| formula | case | theory | remark | result |
|---|---|---|---|---|
| amorphous In-Zn oxide (In:Zn = 1:5) | O atom (bonded to 4 Zn at 1.98 to 2.14 Å), defect-free, quenched sample 5 | LAK on r2SCAN geometries | such values missed their lab check; a learned potential made the glass; the sign means little, as η is near 1 | NQCC C_Q for ¹⁷O -3.28 MHz |
| interstitial H in amorphous In-W-Zn oxide (In:W:Zn = 3:1:2) | 155-atom sample no. 4 | r2SCAN + transition-state theory | a learned potential made the glass; the activation energy is too high, to judge by measurements on In-Ga-Zn oxides | log10(D [cm²/s]) (q = +1, T = 100 °C) -22.2; log10(D [cm²/s]) (q = +1, T = 200 °C) -18.0; log10(D [cm²/s]) (q = +1, T = 300 °C) -15.2; log10(D [cm²/s]) (q = +1, T = 400 °C) -13.3 |